Computed values

At the HISS level, an O vacancy near the interface of amorphous HfO2 on monolayer WSe2 (5.0 Å into the amorphous HfO2 from interface 2, at a site bonded to 3 Hf) (remark: one site in one model; one charge is only metastable; the defect moves or rebonds away from this site; a lower structure may be missing; the same calculation in HSE06 missed its lab check) shows a transition level above valence band of monolayer WSe2 (+2/+1) of 2.18 eV and a transition level above valence band of monolayer WSe2 (+2/0) of 2.01 eV.